crystal; symmetry; functional; result
K2NpS4; I4/mmm; r2SCAN+rVV10; "electric field gradient Vzz at K -0.46 ×10²¹ V/m²; potassium electric field gradient (EFG) asymmetry parameter 0.00; K quadrupolar coupling magnitude 0.674 MHz; highest nuclear quadrupole resonance frequency of potassium 0.337 MHz"
Ti5Ga2C3; R-3m, rhombohedral; r2SCAN meta-GGA; "electric field gradient Vzz at Ga -15.5 ×10²¹ V/m²; gallium electric field gradient (EFG) asymmetry parameter 0.00; Ga quadrupolar coupling magnitude 64.2 MHz; highest nuclear quadrupole resonance frequency of gallium 32.1 MHz"
OsBe4Si; F-43m, cubic; r2SCAN meta-GGA; "electric field gradient Vzz at Os 0.00 ×10²¹ V/m²; electric field gradient Vzz at Be -0.16 ×10²¹ V/m²; beryllium electric field gradient (EFG) asymmetry parameter 0.00; Be quadrupolar coupling magnitude 0.209 MHz; highest nuclear quadrupole resonance frequency of beryllium 0.105 MHz; electric field gradient Vzz at Si 0.00 ×10²¹ V/m²"
Gd2RhAl3; P63/mmc, hexagonal; r2SCAN meta-GGA; "electric field gradient Vzz at Al -1.77 ×10²¹ V/m²; aluminum electric field gradient (EFG) asymmetry parameter 0.19; Al quadrupolar coupling magnitude 6.28 MHz; highest nuclear quadrupole resonance frequency of aluminum 1.87 MHz"